{"formula": "gas-phase reaction Sn(OiPr)4 + NH3 → Sn(NH2)(OiPr)3 + iPrOH", "xc": "ωB97M-V//PBE0-D3(BJ)", "remark": "not checked against measurements; the saddle lies below the separated products; the barrier from the reactants' complex may be much higher", "enthalpy of activation at 298 K (one step, relative to separated reactants) [kJ/mol]": 14.6, "apparent Gibbs free energy barrier of the single step at 298 K and 1 bar, relative to infinitely separated reactants [kJ/mol]": 59, "apparent Gibbs free energy barrier of the single step at 500 K and 1 bar, relative to infinitely separated reactants [kJ/mol]": 90, "apparent Gibbs free energy barrier of the single step at 700 K and 1 bar, relative to infinitely separated reactants [kJ/mol]": 119}
{"formula": "Cu(111) with adsorbed CH₃C(N)CH₂O", "xc": "optB88-vdW//rev-vdW-DF2", "remark": "the same calculation in rev-vdW-DF2 missed its lab check", "energy of formation from CH₄(g), NH₃(g), H₂O(g) and H₂(g) [eV]": 3.65}
{"formula": "rhombohedral Ni₉Ti₂Zr", "sg": "No. 166", "case": "cell and coordinates from the r²SCAN meta-GGA", "xc": "PBEsol", "resistivity–mean free path product for transport along a, constant-λ approximation [×10⁻¹⁶ Ω m²]": 59.8, "resistivity–mean free path product for transport along c, constant-λ approximation [×10⁻¹⁶ Ω m²]": 29.5, "resistivity × mean free path (constant MFP, based on direction-averaged conductivity) [×10⁻¹⁶ Ω m²]": 44.5}
{"formula": "exit-channel complex of the gas-phase NbI₅ + CH₃ → NbI₄ + CH₃I abstraction", "case": "doublet state", "xc": "ωB97X-D3(BJ)", "Nb–I separation for the bond that undergoes scission in the reaction [Å]": 2.88, "Mayer bond order for the niobium–iodine bond that undergoes cleavage in the reaction": 0.53, "C-I bond distance (bond that forms during the reaction) [Å]": 2.11, "Mayer bond order (MBO) of the C–I bond created during the reaction": 1.03}
{"formula": "SnO₂ (tetragonal, P42/mnm) with 3.12% F occupancy of the O site (1.7×10²¹ cm⁻³)", "case": "periodically repeated neutral dopants, lattice constants fixed at the undoped r2SCAN values, no SOC", "xc": "r²SCAN", "remark": "the same calculation in HSE06 missed its lab check", "calculated bandgap shift upon doping, measured between the host-like band edges [eV]": -0.077}
{"formula": "CH2CHCHCHCCH adsorbed on Al-terminated θ-CuAl2(001)", "xc": "detailed balance with unit sticking on rev-vdW-DF2", "remark": "this method missed its lab check on binding energies", "log10 k_des (s⁻¹) at 200 °C": -13.2, "log10 k_des (s⁻¹) at 300 °C": -7.4, "log10 k_des (s⁻¹) at 400 °C": -3.3}
{"formula": "amorphous Si₂N₂O surface terminated with 1.7 NH₂, 3.4 OH and 3.4 NH groups per nm²", "case": "band of the symmetric Si-N stretch of NH bonded to two Si (one mode per cell), cell area 1.2 nm²", "xc": "r2SCAN+rVV10", "remark": "not checked against measurements; one small patch, and a learned potential made the glass; less sure, as it couples to atoms that were held", "per-cell infrared absorption intensity for light polarized normal to the surface [km/mol]": 9.9}
{"formula": "the gas-phase reaction Ti(C5Me5)Et3 → Ti(C5Me5)HEt2 + C2H4", "xc": "PBE0-D3(BJ)", "remark": "not checked against measurements", "ΔH_rxn at 298 K [kJ/mol]": 116.4, "reaction entropy at 298 K and 1 bar [J/(mol K)]": 133}
{"formula": "β-silicon nitride", "case": "silicon-site tantalum (Ta(Si)), charge 0, spin 1/2, about Cs symmetry, nucleus: N with 3 Si at 1.74 to 1.76 Å, 3.16 Å from the atom with the most spin", "xc": "HSE06", "smallest-magnitude principal value of the ¹⁴N hyperfine tensor [MHz]": 8.83, "nitrogen-14 hyperfine interaction tensor eigenvalue with the middle absolute value [MHz]": 8.90, "¹⁴N hyperfine A-tensor eigenvalue with the largest absolute value [MHz]": 11.4, "core contribution to A_iso(¹⁴N) [MHz]": -0.44}
{"formula": "the gas-phase dissociation BCl2(OSiMe3)⁻ → BCl2⁻ + OSiMe3", "xc": "ωB97M-V//ωB97X-D3(BJ)", "remark": "not checked against measurements; the ion is at best metastable; a dipole-bound anion wouldn't show in this basis", "dissociation energy at 0 K [eV]": 4.84}
{"formula": "the gas-phase reaction NbI5 → NbI4 + I", "xc": "ωB97M(2)//PBE0-D3(BJ)", "remark": "not checked against measurements", "BDE at 298 K [kJ/mol]": 138.0}
{"formula": "TS of the ligand exchange MoO₂Cl₂(g) + Zn(C₂H₅)₂(g) → MoO₂(C₂H₅)Cl(g) + Zn(C₂H₅)Cl(g)", "case": "singlet PES", "xc": "ωB97X-D3(BJ)", "bond-forming Zn···Cl distance [Å]": 2.96, "Mayer bond index for the forming Zn-Cl bond": 0.06}
{"formula": "gaseous Rh(MeCp)(C2H4)", "case": "name: (ethylene)(methylcyclopentadienyl)rhodium", "xc": "binary-encounter-Bethe (BEB) theory on Hartree-Fock orbitals with an ωB97M-V threshold", "remark": "not checked against measurements; Hartree-Fock's electronic state may differ from DFT's", "k_ion (Maxwellian electrons, kBT = 2 eV) [m³/s]": 1.4e-15, "k_ion (Maxwellian electrons, kBT = 3 eV) [m³/s]": 7.6e-15, "k_ion (Maxwellian electrons, kBT = 5 eV) [m³/s]": 3.9e-14, "k_ion (Maxwellian electrons, kBT = 10 eV) [m³/s]": 1.8e-13}
{"formula": "perovskite (SrTiO₃)_4 containing 1 substitutional Hf at Ti positions", "case": "(111) film clamped to the lattice of SrRuO3, space group P1, pseudocubic axes a ≤ b ≤ c, single domain at 0 K and fixed strain", "xc": "LDA", "remark": "the same calculation in r2SCAN+rVV10 missed its lab check; for one orientation of the dopants; seems to include a switch that may be irreversible; the cell is polar, so this may be a frozen ferroelectric's response; omits the quantum motion that keeps real SrTiO3 non-polar", "out-of-plane εr between E = −1 and +1 MV/cm": 177, "induced OOP polarization at 1 MV/cm (dielectrically stiffer sense) [μC/cm2]": 11.53, "energy-storage density W at 1 MV/cm normal to the film in the stiffer sense [J/cm³]": 4.48}
{"formula": "gas-phase reaction Si(CH3)3(NHSi(CH3)3) + B(OH)(OSiH3)2 → Si(CH3)3(OB(OSiH3)2) + Si(CH3)3(NH2)", "case": "second reactant: a molecular model of boron's hydroxyl; surface modeled: silica", "xc": "transition-state theory with Eckart tunneling on ωB97M-V//ωB97X-D3(BJ)", "remark": "not checked against measurements", "log10 of the bimolecular rate constant in cm³/(molecule·s) at 100 °C (high-pressure limit)": -27.2, "log10 of the bimolecular rate constant in cm³/(molecule·s) at 200 °C (high-pressure limit)": -25.0, "log10 of the bimolecular rate constant in cm³/(molecule·s) at 300 °C (high-pressure limit)": -23.6, "log10 of the bimolecular rate constant in cm³/(molecule·s) at 400 °C (high-pressure limit)": -22.6}
{"formula": "SiO₂ on Si₀.₇₅Ge₀.₂₅(001) biaxially strained to the Si lattice constant", "case": "Si atom (bonded to 1 H at 1.55 Å, 1 O at 1.68 Å and 3 Si at 2.36 to 2.58 Å; bonded to the added H; 0.6 Å into the Si0.75Ge0.25 from the interface) at interstitial H (charge -1; 0.2 Å into the amorphous SiO2 from the interface) in a stack", "xc": "HSE06", "remark": "one small model of the interface; the alloy is an ordered stand-in", "q_Si (IAO, ground state) [e]": 0.59}
{"formula": "orthorhombic IrSi (iridium monosilicide)", "sg": "No. 62", "case": "V_Si–H complex, H coordinated by 2 Ir", "xc": "r²SCAN", "remark": "rough, from a coarse k-mesh", "trace of the relaxation volume tensor [Å³]": -3.6}
{"formula": "the reaction CH3Br* → CH3* + Br* on Si-terminated tetragonal WSi2(112)", "xc": "harmonic transition-state theory on RPBE//rev-vdW-DF2", "log10 k_fwd (s⁻¹) at 200 °C": 5.9, "log10 k_fwd (s⁻¹) at 300 °C": 7.0, "log10 k_fwd (s⁻¹) at 400 °C": 7.7, "log₁₀(k_−1/s⁻¹), reverse step, per site with θ = 1 for each reacting adsorbate, T = 300 °C": -13.2, "common logarithm of the reaction probability per molecule striking the surface from the gas at 300 °C": -8.4}
{"formula": "short-circuited SrRuO₃(001)/wurtzite Al₀.₆₇Sc₀.₃₃N(0001)/SrRuO₃(001) capacitor with RuO₂-terminated electrodes", "case": "8 cation planes thick, ordered alloy with zigzag chains of the rarer cation, cubic perovskite SrRuO3 strained to fit the film, single domain", "xc": "r2SCAN+rVV10", "remark": "not checked against measurements", "electrode ε2 (lower principal value, matched to film, tensile +) [%]": 1.7, "principal strain ε_max of the electrode constrained to the film lattice (negative if compressive) [%]": 6.2}
{"formula": "the reaction CH3C(O)2CHC(CH3)O* + O* → CH3C(O)2CHC(CH2)O* + OH* on Ru(10-11)", "xc": "r2SCAN+rVV10//rev-vdW-DF2", "remark": "the same calculation in rev-vdW-DF2 missed its lab check; the barrier may be too low, as DFT didn't follow the whole path", "E_act vs. separately adsorbed reactants [eV]": 1.22}
{"formula": "amorphous 2:1:2 indium-gallium-zinc oxide", "case": "O atom (neighbours Ga at 1.90 Å (which has 5 O), Ga at 1.92 Å (4 O), Zn at 2.11 Å (4 O), Zn at 2.22 Å (5 O); H at 2.15 Å; 2.15 Å from the defect) at interstitial H (charge 0; as H on metal; nearest metals Zn at 1.7 Å, Ga at 2.0 Å, In at 2.9 Å, In at 3.0 Å and Ga at 3.2 Å)", "xc": "LAK on r2SCAN geometries", "remark": "a learned potential made the glass; the structure isn't a minimum in HSE06; this form is never the stable one in HSE06", "s-orbital spin population in the atom's PAW sphere [electrons]": 0.005, "p-electron spin moment of the atom within its PAW sphere [electrons]": 0.131}
{"formula": "amorphous InGaZnO4 (cooled at 3 K/ps)", "case": "O atom (bonded to 1 In, 1 Ga and 2 Zn at 1.82 to 2.24 Å), defect-free, quenched sample 3", "xc": "r2SCAN with semicore states", "remark": "such values missed their lab check; a learned potential made the glass", "¹⁷O C_Q [MHz]": 2.31}
{"formula": "orthorhombic GaLi₂", "sg": "No. 63", "case": "DFT-r2SCAN optimised structure, c0 < a0 < b0", "xc": "LAK", "Sharvin conductance per unit area through the (001) plane [×10¹⁵ S/m²]": 0.568, "Sharvin conductance per unit area through the (100) plane [×10¹⁵ S/m²]": 0.467, "Sharvin conductance per unit area through the (010) plane [×10¹⁵ S/m²]": 0.362, "Sharvin conductance per unit area through the (110) plane [×10¹⁵ S/m²]": 0.461, "Sharvin conductance per unit area through the (101) plane [×10¹⁵ S/m²]": 0.508, "Sharvin conductance per unit area through the (011) plane [×10¹⁵ S/m²]": 0.575}
{"formula": "bond cleavage in CHCHCHCCH* yielding CHCHCCH* and CH* on a hexagonal MoSi₂(101̄1) surface terminated by Si atoms", "xc": "harmonic transition-state theory on RPBE//rev-vdW-DF2", "log10 k_fwd (s⁻¹) at 200 °C": -2.1, "log10 k_fwd (s⁻¹) at 300 °C": 0.6, "log10 k_fwd (s⁻¹) at 400 °C": 2.5, "log₁₀(k_−1/s⁻¹), reverse step, per site with θ = 1 for each reacting adsorbate, T = 300 °C": -1.6}
{"formula": "substitutional N on the O site in amorphous In-Ga-O (In:Ga = 1:2)", "case": "O site originally coordinated by three Ga atoms at 1.86, 1.87 and 2.06 Å", "xc": "HISS", "remark": "a learned potential made the glass; not checked against measurements, and a related check on crystals missed; one site in one model", "(+1/-1) level's depth below the conduction band minimum [eV]": 1.48, "(+1/-1) level relative to the valence band maximum [eV]": 2.39}
{"formula": "amorphous 4:2:3 indium-gallium-zinc oxide", "case": "nearest metal to an H on metal at interstitial H (charge -1)", "xc": "LAK ΔSCF on r2SCAN geometries", "remark": "not checked against measurements; a learned potential made the glass; without the cell's charged background, about 0.2 eV higher per unit of positive charge; some sites include a lasting rearrangement of the glass; most sites probably have a lower form", "In 3d BE shift vs. the defect-free film's In mean (average of 14 In sites) [eV]": -0.08, "lower end of the range of In 3d binding-energy shifts ΔEb at 14 In sites (zero at the In mean of the film without defects) [eV]": -0.44, "In 3d chemical shift with respect to the average In 3d binding energy in the defect-free film, highest of 14 sites where that atom is indium [eV]": 0.24, "average In 3d BE shift for the 6 sites with 4 O and 1 H nearest neighbors (vs. the In mean in the defect-free film) [eV]": -0.09, "average In 3d BE shift for the 8 sites with 5 O and 1 H nearest neighbors (vs. the In mean in the defect-free film) [eV]": -0.08, "Zn 2p BE shift vs. the defect-free film's Zn mean (average of 7 Zn sites) [eV]": -0.04}
{"formula": "dissociation of adsorbed CH₃CNCH₂ into adsorbed CH₂CNCH₂ and H on the Ni/Si-terminated NiSi(111) surface", "xc": "r2SCAN+rVV10//rev-vdW-DF2", "remark": "the same calculation in rev-vdW-DF2 missed its lab check", "reaction barrier measured from the adsorbed reactant [eV]": 0.95}
{"formula": "wurtzite GaN with Sc on 41.7% of the cation sites, with the dopants confined to every second basal plane", "case": "stress-free, Ga28Sc20N48 cell, uniform polarization reversal through the layered hexagonal structure", "xc": "PBEsol", "remark": "the same calculation in r2SCAN+rVV10 missed its lab check; real films switch at far lower fields", "forward intrinsic coercive field (maximum-slope estimate from the switching path) [MV/cm]": 17.0, "homogeneous-switching coercive field from the path's steepest slope, backward [MV/cm]": 17.0}
{"formula": "Al-doped polar orthorhombic ZrO₂ (Pca2₁) with Al on 6.25% of cation sites and charge-compensating vacancies on 1.56% of O sites", "case": "in-plane lattice fixed to the polar phase's (001) plane at +2% biaxial strain, most stable orientation of this phase, one Zr₃₀Al₂O₆₃ special quasirandom structure", "xc": "r2SCAN+rVV10", "remark": "not checked against measurements", "shortest lattice parameter of the pseudocubic cell [Å]": 4.985, "intermediate pseudocubic lattice parameter [Å]": 5.145, "length of the longest pseudocubic cell edge [Å]": 5.362}
{"formula": "surface site with coordination number 5 on α-AlF₃(011̄2)", "case": "reaction Al(NH2)2* + F* + NH3(g) → Al(NH2)3* + HF(g) at a top Al atom (originally bonded to 5 F), 1.92 nm² surface cell", "xc": "rev-vdW-DF2//r2SCAN+rVV10", "remark": "not checked against measurements; a state may be metastable", "reaction energy for uptake of the ligand [eV]": 1.41}
{"formula": "aniline adsorbed on amorphous SiO2 with 4.1 OH per nm²", "case": "coverage 0.69 per nm², intact", "xc": "RPBE-D3//r2SCAN+rVV10", "remark": "the same calculation in r2SCAN+rVV10 missed its lab check; one small patch, and a learned potential made the glass; the surface is metastable, as it has a lower form", "electronic adsorption energy ΔE_ads, exothermic negative [eV]": -1.07}
{"formula": "triclinic V₄O₇ (tetravanadium heptoxide)", "sg": "No. 2", "xc": "r2SCAN+rVV10//rev-vdW-DF2", "remark": "open d shells are described poorly without a U; only collinear orders in a small cell were searched", "net magnetisation per formula unit [μ_B]": 6, "largest atom-resolved magnetic moment [μ_B]": 1.59}